Simulation summary

At the r2SCAN+U and HSE06 level, Mo2O3 in R-3c shows a highest infrared-active longitudinal optical mode frequency of 655 cm⁻¹.